{"formula": "antipolar orthorhombic (Pbca) HfO2 with Ba on 3.12% of the cation sites and compensating vacancies on 1.56% of the O sites", "case": "clamped to the polar phase's (001) plane at 0% biaxial strain, in its own lowest orientation, one quasi-random Hf31BaO63 cell", "xc": "r2SCAN+rVV10", "mean Bader net atomic charge on barium [e]": 1.54, "mean Bader net atomic charge on hafnium [e]": 2.73, "mean Bader net atomic charge on oxygen [e]": -1.37}